At the HSE06 on r2SCAN geometries level, a Ga atom (bonded to 6 O; 4.00 Å from the defect) at an O vacancy (charge +2; the missing O was bonded to 1 In and 2 Ga; nearest metals In at 2.2 Å, Ga at 2.4 Å, Ga at 2.8 Å, In at 2.9 Å and In at 3.4 Å) in amorphous indium-gallium oxide (1:1 In:Ga) (remark: such values missed their lab check; a learned potential made the glass; includes a lasting rearrangement of the glass) shows a quadrupole coupling C_Q of ⁷¹Ga of 17.8 MHz. At the r2SCAN meta-GGA level, a Ga atom (bonded to 5 O; 3.73 Å from the defect) at an O vacancy (charge 0; the missing O was bonded to 3 Ga; nearest metals Ga at 1.6 Å, Ga at 1.7 Å, Ga at 1.8 Å, Ga at 3.2 Å and Ga at 3.4 Å) in amorphous Ga2O3 (remark: such values missed their lab check; a learned potential made the glass) shows a quadrupole coupling C_Q of ⁷¹Ga of -23.1 MHz and a field-gradient asymmetry η of 0.74. According to LAK on r2SCAN geometries, a Ga atom (bonded to 5 O at 1.85 to 2.16 Å) in amorphous 1:4:1 indium-gallium-zinc oxide (non-defective cell, melt-quench realization 3) (remark: such values missed their lab check; a learned potential made the glass) has a quadrupole coupling C_Q of ⁷¹Ga of -13.2 MHz. According to LAK on r2SCAN geometries, a Ga atom (bonded to 4 O; 3.88 Å from the defect) at an O vacancy holding one H (charge +1; as H on metal; the missing O was bonded to 1 In and 2 Ga; nearest metals Ga at 1.8 Å, In at 2.3 Å, Ga at 3.0 Å, Ga at 3.6 Å and Ga at 3.7 Å) in amorphous indium-gallium oxide (1:5 In:Ga) (remark: such values missed their lab check; a learned potential made the glass; includes a lasting rearrangement of the glass; the sign means little, as η is near 1) has a quadrupole coupling C_Q of ⁷¹Ga of 17.2 MHz. According to r2SCAN meta-GGA, a Ga atom (bonded to 4 O; 3.88 Å from the defect) at an O vacancy (charge +2; the missing O was bonded to 3 Ga; nearest metals Ga at 2.2 Å, Ga at 2.4 Å, Ga at 2.5 Å, Ga at 2.5 Å and Ga at 2.8 Å) in amorphous gallium-zinc oxide (5:1 Ga:Zn) (remark: such values missed their lab check; a learned potential made the glass; includes a lasting rearrangement of the glass) has a quadrupole coupling C_Q of ⁷¹Ga of -24.8 MHz and a field-gradient asymmetry η of 0.20. At the LAK on r2SCAN geometries level, a Ga atom (with a share of the trapped electrons; neighbours O at 1.87, 1.89 and 1.91 Å; nearest metal In at 2.62 Å; 1.72 Å from the defect) at an O vacancy holding one H (charge -1; as H on metal; the missing O was bonded to 1 In and 2 Ga; nearest metals Ga at 1.7 Å, In at 1.8 Å, Ga at 2.1 Å, Ga at 3.0 Å and Ga at 3.5 Å) in amorphous In-Ga-Zn oxide (In:Ga:Zn = 2:3:1) (remark: such values missed their lab check; a learned potential made the glass; the structure isn't a minimum in HSE06; metals trap two of the electrons, and in HSE06 such forms are almost never as stable as charge +1; includes a lasting rearrangement of the glass) shows a quadrupole coupling C_Q of ⁷¹Ga of -15.5 MHz and a field-gradient asymmetry η of 0.13. According to r2SCAN meta-GGA, a Ga atom (bonded to 4 O; 3.53 Å from the defect) at interstitial H (charge +1; as a hydroxyl; nearest metals Ga at 2.3 Å, Ga at 2.4 Å, In at 2.8 Å, Ga at 3.0 Å and Ga at 3.0 Å) in amorphous indium-gallium oxide (1:2 In:Ga) (remark: such values missed their lab check; a learned potential made the glass; the sign means little, as η is near 1) has a quadrupole coupling C_Q of ⁷¹Ga of 28.3 MHz and a field-gradient asymmetry η of 0.90. At the LAK on r2SCAN geometries level, a Ga atom (bonded to 4 O; 2.52 Å from the defect) at interstitial H (charge -1; as a hydroxyl; nearest metals Ga at 2.5 Å, In at 2.6 Å, Zn at 2.6 Å, Zn at 3.0 Å and In at 3.1 Å) in amorphous 3:2:1 indium-gallium-zinc oxide (remark: such values missed their lab check; a learned potential made the glass; it may ionize in a larger cell; metals trap two of the electrons, and in HSE06 such forms are almost never as stable as charge +1; includes a lasting rearrangement of the glass; the sign means little, as η is near 1) shows a quadrupole coupling C_Q of ⁷¹Ga of 26.9 MHz. According to LAK on r2SCAN geometries, a Ga atom (bonded to 4 O; 3.82 Å from the defect) at an O vacancy (charge +2; the missing O was bonded to 3 Ga; nearest metals Ga at 1.7 Å, Ga at 1.9 Å, Ga at 2.5 Å, Ga at 3.3 Å and Zn at 3.3 Å) in amorphous gallium-zinc oxide (2:1 Ga:Zn) (remark: such values missed their lab check; a learned potential made the glass; includes a lasting rearrangement of the glass) has a quadrupole coupling C_Q of ⁷¹Ga of 20.0 MHz. At the LAK on r2SCAN geometries level, a Ga atom (bonded to 4 O at 1.80 to 1.90 Å) (the higher in coupling of 2 such) in amorphous In-Ga oxide (In:Ga = 2:1) (defect-free, quenched sample 4) (remark: such values missed their lab check; a learned potential made the glass) shows a quadrupole coupling C_Q of ⁷¹Ga of 22.8 MHz. According to r2SCAN meta-GGA, a Ga atom (bonded to 4 O; 2.54 Å from the defect) at an O vacancy (charge +2; the missing O was bonded to 1 In, 1 Ga and 2 Zn; nearest metals Ga at 2.5 Å, In at 2.6 Å, Zn at 2.6 Å, Zn at 3.4 Å and Ga at 3.5 Å) in amorphous 1:2:1 indium-gallium-zinc oxide (remark: such values missed their lab check; a learned potential made the glass; the sign means little, as η is near 1) has a quadrupole coupling C_Q of ⁷¹Ga of 27.1 MHz and a field-gradient asymmetry η of 0.92. At the HSE06 on r2SCAN geometries level, a Ga atom (bonded to 4 O; 3.54 Å from the defect) at an O vacancy holding one H (charge +1; as H on metal; the missing O was bonded to 1 In, 1 Ga and 1 Zn; nearest metals Ga at 1.9 Å, Zn at 1.9 Å, In at 2.2 Å, Ga at 3.5 Å and Ga at 3.5 Å) in amorphous InGaZnO4 (cooled at 3 K/ps) (remark: such values missed their lab check; a learned potential made the glass) shows a quadrupole coupling C_Q of ⁷¹Ga of 15.2 MHz.